[HSEsol] Rb4MoS4 in P-43m: net magnetization = 0.2 Bohr magnetons per atom